Simulation summary

DFT (PBEsol) run on Cd₆HgTe₇ (R3m, #160) finished: formation energy = -0.33 eV per atom
TPSS run on HfZr₂Pd₄As₄ (Pm, #6) (remark: doubtful: it includes the strain energy of another functional's geometry) finished: formation energy = -0.85 eV per atom